Simulation summary

With DFT (r2SCAN), we obtain for Hf2Ir2Co2InZn (P-4m2) a formation energy from the elements of -0.55 eV per atom.
With DFT (r2SCAN), we obtain for TiTa2W5 (Pm) a formation energy from the elements of -0.05 eV per atom.
With DFT (LDA), we obtain for MgAl2Se4 (Ima2) (C2 atomic arrangement) (remark: doubtful: it includes the strain energy of another functional's geometry) a formation energy from the elements of -0.95 eV per atom.
Calculations on quaternary Heusler MnRhCoSn with DFT-PBEsol yield a formation energy from the elements of -0.24 eV per atom.
Calculations on MgV4Co5 (P4/mmm) with DFT (r2SCAN) yield a formation energy from the elements of -0.14 eV per atom.
Calculations on NaCdPS4 (I-4) with SevenNet-0 (machine-learned potential) yield a formation energy from the elements of -0.60 eV per atom.
With rVV10, we obtain for AgHg2GaSe2S2 (P1) (remark: doubtful: it includes the strain energy of another functional's geometry) a formation energy from the elements of -0.30 eV per atom.
Calculations on WPd (P4/nmm) with rev-vdW-DF2 yield a formation energy from the elements of 0.12 eV per atom.
With DFT (r2SCAN), we obtain for Ni5Sn (C2/m) (FM ordering) a formation energy from the elements of -0.04 eV per atom.
Calculations on Zr4ZnCdN (P-1) with DFT-PBEsol yield a formation energy from the elements of -0.70 eV per atom.
With SevenNet-l3i5 (machine-learned potential), we obtain for Pt2Ag3 (R-3m) a formation energy from the elements of -0.01 eV per atom.
With DFT-PBEsol, we obtain for ZrGa (Cmcm) a formation energy from the elements of -0.69 eV per atom.
With hybrid DFT (HSE06), we obtain for Ge3Pb5 (Fmm2) (remark: doubtful: it includes the strain energy of another functional's geometry) a formation energy from the elements of 0.27 eV per atom.
With MACE-MPA-0 (machine-learned potential), we obtain for TiRuFeGe (F-43m) a formation energy from the elements of -0.53 eV per atom.
With DFT (r2SCAN), we obtain for TaV3B4 (P-1) a formation energy from the elements of -0.86 eV per atom.
With DFT-PBEsol, we obtain for Ir4In3Pb3 (P2/m) a formation energy from the elements of 0.12 eV per atom.